| crystal | space group | case | method | remark | result |
|---|---|---|---|---|---|
| Ca3MgGe8O20 | Pm | - | rigid-ion Morse (force field) | - | volume 10.9 Å^3/atom |
| TiMo3S2Te6 | P3m1, No. 156 | Bi_Te (site 1 of 6), 1 in 24 | rVV10 | - | density of states within about 0.4 eV of the Fermi energy 0.362 states/eV per atom |
| Sc2ZrNiCu2Al3 | Amm2, No. 38 | C_i (q = 0), 36-atom cell, from the pure elements | r²SCAN | - | E_f 0.10 eV |
| Ti4CrCN4 | R-3m, No. 166 | H_i (q = 0), 40-atom cell, from the pure elements | MACE-MPA-0 (machine-learned potential) | - | E_f 1.40 eV |
| ordered In0.25Ga0.75P0.75Sb0.25 | Pm, No. 6 | Pb_In, 1 in 4 | mBEEF | - | computed gap between the highest occupied and lowest unoccupied levels 0.000 eV |
| CuNb2Se6 | C2/m, No. 12 | two-dimensional (2D) nanosheet, 1 layer | r²SCAN+D3(BJ) | - | cleavage energy E_cl 0.43 J/m^2 |
| ordered Sr0.5Ca0.5ZnSi | P-3m1, No. 164 | Zn_Si (q = 0), 24-atom cell, from the pure elements | OFR2 | doubtful: it includes the strain energy of another functional's geometry | E_f 1.04 eV |
| NiCo2Ge2 | Pmma | Au substituting for Co (10-fold site), 1 in 12 | PBEsol | - | substitution energy E_sub 1.55 eV |